Calculated properties

amorphous In-Ga-O with In:Ga = 1:1, Ga atom (bonded to 4 O; 3.90 Å from the defect) at an O vacancy (charge +2; the missing O was bonded to 3 In and 1 Ga; nearest metals In at 2.0 Å, In at 2.1 Å, Ga at 2.3 Å, In at 2.5 Å and Ga at 3.3 Å) by DFT-r2SCAN (remark: such values missed their lab check; a learned potential made the glass) → quadrupole interaction constant C_Q of the ⁷¹Ga nucleus 22.9 MHz, EFG asymmetry parameter η 0.54
amorphous InGaZnO_x (In/Ga/Zn molar ratio 1/3/6), O atom (bonded to 2 Ga and 2 Zn; 3.03 Å from the defect) at an O vacancy (charge 0; the missing O was bonded to 2 Ga and 2 Zn; nearest metals Ga at 1.5 Å, Zn at 1.6 Å, Zn at 2.3 Å, Ga at 2.7 Å and Ga at 3.5 Å) by DFT-r2SCAN (remark: not checked against measurements; a learned potential made the glass; with the core hole its sign may differ) → initial-state O 1s core-level shift (CLS) from the mean O binding energy in the defect-free film 0.77 eV, ΔE_B(O 1s, initial state) with respect to the same site in the defect-free cell -0.06 eV
diamond(001)-2×1 with H on all other surface sites, reaction H2O(g) → OH* + H* (dissociative adsorption) at the two atoms of one dimer (bare C and bare C), 1.01 nm² supercell by ωB97M-V//r²SCAN+rVV10 with a CCSD(T) cluster correction (remark: not checked against measurements) → binding energy before reaction (negative if bound) -0.29 eV, overall reaction energy, from the separated reactants to the product -2.90 eV
amorphous Al2O3 film on amorphous InGaZnO4, O atom (bonded to 1 H at 0.97 Å and 1 Sn at 1.96 Å with an angle of 109°; bonded to the added H and Sn; 1.1 Å into the amorphous InGaZnO4 from the interface) at Sn on Ga's site with added H (charge +2; 1.1 Å into the amorphous InGaZnO4 from the interface) in a stack by HSE06 ΔSCF (remark: atoms' shifts narrowly missed their lab check; one small model of the interface; includes a wider rearrangement of the stack) → O 1s XPS peak shift toward higher binding energy from the average position inside the amorphous InGaZnO4 before the defect is introduced 1.80 eV